We ran r²SCAN+U on MoNpBi2O8 in No. 12 and found that its electrons per atom (filled shells, Np 5f) is 3.6, its band centre from the valence band top (filled shells, Np 5f) is -2.60 eV, its electrons per atom (filled shells, Mo 4d) is 3.7, its band centre from the valence band top (filled shells, Mo 4d) is -3.66 eV, its electrons per atom (filled shells, O 2p) is 4.8 and its band centre from the valence band top (filled shells, O 2p) is -3.62 eV.
We ran r²SCAN on CuIrZr in No. 63 and found that its permittivity at 633 nm (ε1) is 0.13 and its permittivity at 633 nm (ε2) is 21.
We ran HSE06 on VAgP2S6 in No. 13 and found that its computed band gap is 1.53 eV.
When Nb3SeBr6Cl in No. 156 is calculated with HSE06, the computed band gap is 1.56 eV.
When YRhSb in P-62m is calculated with r²SCAN, the mean interband ε2 from 800 to 2500 nm is 20.
We ran r²SCAN on Cu3Pt2La in No. 65 and found that its interband ε2 (0.5 eV) is 42, its interband ε2 (0.75 eV) is 46, its interband ε2 (1 eV) is 34, its interband ε2 (1.25 eV) is 25, its interband ε2 (1.5 eV) is 26 and its interband ε2 (2 eV) is 26.
We ran r²SCAN on ordered Hg0.2Cd0.8O in No. 87 and found that its reflectance (450 nm) is 23 %, its reflectance (550 nm) is 23 %, its reflectance (633 nm) is 24 % and its reflectance (650 nm) is 24 %.
When C11H11IN2O2 in No. 2 is calculated with r²SCAN+rVV10 shifted to the HSE06 gap, the computed onset above band gap is 0.05 eV, the onset of direct absorption at 10 per μm is 2.81 eV, the direct absorption at 589 nm is 0.00 per μm and the efficiency of an ideal solar cell 0.5 μm thick by direct absorption is 7.7 %.
When ZnNbTa2 in No. 123 is calculated with r²SCAN, the states at Fermi level with spin-orbit coupling is 0.80 per eV per atom and the cohesive energy with spin-orbit coupling is 5.72 eV/atom.
We ran r²SCAN on AlAu4Ca in No. 63 and found that its permittivity at 633 nm (ε1) is -20 and its permittivity at 633 nm (ε2) is 14.
We ran r²SCAN+rVV10 on PtTa2Se7 in No. 12 and found that its nearest neighbours (Ta–Se) is 2.49 Å, its nearest neighbours (Pt–Se) is 2.50 Å and its nearest neighbours (Se–Se) is 2.62 Å.
We ran r²SCAN+rVV10 on Ba3SnN in Pm-3m and found that its interband ε2 (0.5 eV) is 9.2, its interband ε2 (0.75 eV) is 4.3, its interband ε2 (1 eV) is 1.7, its interband ε2 (1.25 eV) is 2.1, its interband ε2 (1.5 eV) is 3.6 and its interband ε2 (2 eV) is 6.5.